When Ti_Hf-H_i in ordered Hf0.5Zr0.5O2 (#7) (polar orthorhombic phase, Hf and Zr in alternate (001) planes, charge -2, spin 1/2, about C1 symmetry, nucleus: Zr with 7 O at 2.05 to 2.25 Å, 3.42 Å from the atom with the most spin) is calculated with r2SCAN on HSE06 geometries, the net spin on the atom (in its Voronoi cell) is 0.004 electrons. We ran HSE06 on Se on O's site in monoclinic HfO2 (P21/c) (charge +3, spin 1/2, on the O site with 3 Hf at a mean 2.08 Å, about C1 symmetry, nucleus: Hf with 6 O at 2.00 to 2.30 Å and 1 Se at 2.55 Å, 2.55 Å from the atom with the most spin) (remark: this charge is never the stable one) and found that its net spin on the atom (in its Voronoi cell) is 0.001 electrons and its net d spin on the atom (in its PAW sphere) is -0.002 electrons.